Computed values

CsMgAgS2 [Cmme, #67], (010)-plane biaxial strain: +3%, cell clamped out of plane by r2SCAN+D3(BJ)-ATM+SOC -> strain energy 8.879 meV per atom, average in-plane stress (tensile positive) 1.633 GPa
ZnTe [F-43m], +1.2% uniaxial strain along [001] by DFT-r2SCAN -> strain energy 0.547 meV per atom, applied uniaxial stress (σ > 0 for tension) 0.542 GPa
tetragonal scheelite BiVO4 [I41/a], +3% biaxial strain in the (110) plane, other dimensions held by DFT-r2SCAN -> strain energy 17.30 meV per atom, average in-plane stress (tensile positive) 5.581 GPa
antifluorite Mg2C, (001) plane strained biaxially by +1.5% by SevenNet-0+D3(BJ) (machine-learned potential) -> strain energy 5.780 meV per atom, average in-plane stress (tensile positive) 4.673 GPa
rock-salt InN [Fm-3m, #225], (110) plane strained biaxially by -1.6% by DFT-PBEsol -> strain energy 7.565 meV per atom, average in-plane stress (tensile positive) -6.159 GPa
zinc-blende CdSe [F-43m], +2.4% biaxial strain in the (110) plane by SCAN+rVV10 -> strain energy 7.633 meV per atom, average in-plane stress (tensile positive) 2.012 GPa
NaZn2GaO4 [I-42m, #121], (110)-plane biaxial strain: +2%, cell clamped out of plane by PBEsol+U -> strain energy 6.908 meV per atom, average in-plane stress (tensile positive) 4.970 GPa
Cs2NaIrCl6 [Fm-3m, #225], +0.8% [110] uniaxial strain by rev-vdW-DF2 -> strain energy -1.092 meV per atom, applied uniaxial stress (σ > 0 for tension) 0.314 GPa
PtAg3 [Pm-3m, #221], +2% [111] uniaxial strain by PET-OMAD-S (machine-learned potential) -> strain energy 3.144 meV per atom, applied uniaxial stress (σ > 0 for tension) 3.190 GPa
galena (PbS) [Fm-3m], -1.5% uniaxial strain along [110] by rVV10 -> strain energy 1.185 meV per atom, applied uniaxial stress (σ > 0 for tension) -0.921 GPa
SrAg2PbCl6 [R-3, #148], +1.5% strain along the [1-100] axis, no transverse cell relaxation by DFT-PBEsol -> strain energy 0.659 meV per atom, applied uniaxial stress (σ > 0 for tension) 0.500 GPa
InGaTe2 [I4/mcm, #140], -1.5% [100] uniaxial strain by MACE-MPA-0 (machine-learned potential) -> strain energy 0.537 meV per atom, applied uniaxial stress (σ > 0 for tension) -0.370 GPa
Ti6SeO5 [P-62m, #189], (10-10) plane strained biaxially by +1% by CHGNet 0.3.0 (machine-learned potential) -> strain energy 1.100 meV per atom, average in-plane stress (tensile positive) 1.852 GPa
ZnHfN2 [P3m1, #156], +4.5% strain along the [0001] axis, no transverse cell relaxation by DFT-PBEsol -> strain energy 25.27 meV per atom, applied uniaxial stress (σ > 0 for tension) 15.45 GPa
Ga5PAsSb3 [R3m, #160], +0.5% [11-20] uniaxial strain by PBE0 -> strain energy 0.239 meV per atom, applied uniaxial stress (σ > 0 for tension) 0.583 GPa
MgPd5 [Cmmm, #65], (001)-plane biaxial strain: +2.4%, cell clamped out of plane by PET-MAD-S 1.6 (machine-learned potential) -> strain energy 14.64 meV per atom, average in-plane stress (tensile positive) 6.077 GPa
Ba2OTe [P4/nmm, #129], shear strain of +4.5% between the [001] and [100] directions by DFT-r2SCAN -> strain energy 2.314 meV per atom, shearing stress (τ) 0.510 GPa
SrMgSe2 [R-3m], +0.5% biaxial strain in the (0001) plane by DFT (LDA) -> strain energy 0.356 meV per atom, average in-plane stress (tensile positive) 0.515 GPa
Pb2Sn2SeTe3 [R3m, #160], (0001) plane strained biaxially by +0.5% by DFT-HSE06 -> strain energy 0.447 meV per atom, average in-plane stress (tensile positive) 0.277 GPa
Ni3In [Pm-3m, #221], -1% [110] uniaxial strain by MACE-MPA-0 (machine-learned potential) -> strain energy 0.830 meV per atom, applied uniaxial stress (σ > 0 for tension) -2.066 GPa
wurtzite GaP [P63mc], -1.5% biaxial strain in the (11-20) plane by PET-MAD-S 1.6 (machine-learned potential) -> strain energy 5.006 meV per atom, average in-plane stress (tensile positive) -2.700 GPa
rhombohedral Sb [R-3m], -0.5% biaxial strain in the (11-20) plane by DFT-PBEsol -> strain energy 0.437 meV per atom, average in-plane stress (tensile positive) -0.438 GPa
fergusonite LaNbO4, (001) plane strained biaxially by -1.2% by DFT-PBEsol -> strain energy 1.977 meV per atom, average in-plane stress (tensile positive) -1.977 GPa
InAl3AsSb3 [Cm, #8], (001) plane strained biaxially by +2% by DFT-PBEsol -> strain energy 6.418 meV per atom, average in-plane stress (tensile positive) 1.761 GPa
Ruddlesden–Popper Sr4Ti3O10, (001)-plane biaxial strain: +1%, cell clamped out of plane by r2SCAN+D3(BJ) -> strain energy 3.067 meV per atom, average in-plane stress (tensile positive) 3.826 GPa
Na3Li3TePo2 [Imm2, #44], +2.25% [001] uniaxial strain by DFT-PBEsol -> strain energy 1.259 meV per atom, applied uniaxial stress (σ > 0 for tension) 0.625 GPa
CuAu-ordered CuInS2, (110) plane strained biaxially by +3% by DFT (LDA) -> strain energy 7.845 meV per atom, average in-plane stress (tensile positive) 2.156 GPa
MgCdZn4Se2Te4 [C222, #21], shear strain of +1.2% between the [100] and [010] directions by DFT (LDA) -> strain energy 0.388 meV per atom, shearing stress (τ) 0.318 GPa
Mo2STe3 [P-3m1, #164], (0001) plane strained biaxially by -3% by r2SCAN+rVV10 -> strain energy 25.36 meV per atom, average in-plane stress (tensile positive) -6.028 GPa
laitakarite (Bi4Se3), -4.5% strain along the [1-100] axis, no transverse cell relaxation by MACE-MPA-0+D3(BJ) (machine-learned potential) -> strain energy 14.95 meV per atom, applied uniaxial stress (σ > 0 for tension) -3.604 GPa
Cd2SSe [P-4m2], +4.5% biaxial strain in the (110) plane, other dimensions held by PET-OMAD-S (machine-learned potential) -> strain energy 35.10 meV per atom, average in-plane stress (tensile positive) 4.346 GPa
RuAsP [Pmn21], +3% biaxial strain in the (001) plane, other dimensions held by PET-OMat-S+D3(BJ) (machine-learned potential) -> strain energy 33.66 meV per atom, average in-plane stress (tensile positive) 10.86 GPa